Simulation summary

At the DFT (PBE) level, TaP (P-62m) shows an elastic constant C33 of 290.7 GPa, an elastic constant C44 of 81.27 GPa, a Poisson's ratio (Hill average) of 0.344, a longitudinal speed of sound in a polycrystal of 4.907 km/s, a transverse speed of sound in a polycrystal of 2.396 km/s and an elastic Debye temperature of 305.4 K. According to GFN1-xTB (tight binding), In₂GaAl₂P₅ (Cm) (-2% biaxial strain in the (010) plane) has a volume of 23 Å³ per atom. At the DFT (PBEsol) level, a two-dimensional (2D) nanosheet of InSbSe₂Te (remark: doubtful) shows an ionization energy of 5.6 eV. At the rev-vdW-DF2 level, ordered W₀.₂₅Mo₀.₇₅Se₂ (Pmm2) (+1.5% biaxial strain in the (010) plane) shows a hole mass (harmonic mean over directions) of 0.886 m_e, an energy relative to the unstrained cell of 5.790 meV/atom and a mean in-plane stress, positive in tension of 3.057 GPa. At the PET-OMat-S (machine-learned potential) level, TiSi4C5 (R3m) shows a volume of 11 Å³ per atom. At the DFT (PBEsol) level, Ni₄AgAuSn₂ (R3m) shows a density of 11.14 g/cm³, a mean distance to the nearest neighbour of 2.644 Å, a lattice constant a of 4.340 Å, a lattice constant c of 21.29 Å and a mean distance from the Au site to its 8 nearest neighbours of 2.659 Å. At the DFT (PBEsol) level, Al₆WO₁₂ (R3̄) (remark: doubtful) shows an electron effective mass of 6.11 electron masses. According to DFT (PBE), LiMg₂Ge (Fm3̄m) has a density of 2.781 g/cm³, a mean distance to the nearest neighbour of 2.918 Å, a lattice constant a of 6.740 Å and a mean distance from the Mg site to its 8 nearest neighbours of 2.918 Å.